Calculated properties

tetragonal ZrTaIr$_{2}$ (110) surface (P4/mmm), 10.5 Å film
functional: HSE06
remark: doubtful: it includes the strain energy of another functional's geometry
surface energy σ: 2.54 J m-2

monoclinic PtSTe (010) surface (P2$_{1}$/m), 13.6 Å film
functional: vdW-DF2
remark: doubtful: it includes the strain energy of another functional's geometry
surface energy σ: 0.75 J m-2

Co2Si-type Pd$_{2}$Sn (010) surface, 8.7 Å film
functional: PBEsol
surface energy σ: 1.31 J m-2

hexagonal K$_{6}$AsBi (11$\bar{2}$0) surface (P$\bar{6}$m2), 5.9 Å film
functional: PET-OMat-S (machine-learned potential)
surface energy σ: 0.13 J m-2

tetragonal SrNiSi$_{3}$ (100) surface (I4mm), 8.3 Å film
functional: HSE06
remark: doubtful: it includes the strain energy of another functional's geometry
surface energy σ: 0.96 J m-2

chalcopyrite CuBSe$_{2}$ (110) surface (I$\bar{4}$2d), 5.6 Å film
functional: r²SCAN+D3(BJ)-ATM
surface energy σ: 0.44 J m-2

tetragonal CeOsSi$_{3}$ (100) surface (I4mm), 6.2 Å film
functional: r²SCAN+rVV10
remark: doubtful: it includes the strain energy of another functional's geometry
surface energy σ: 1.79 J m-2

Na2TlAs (P21/m), (010) surface, 4.5 Å film
functional: LDA
remark: doubtful: it includes the strain energy of another functional's geometry
surface energy σ: 0.44 J m-2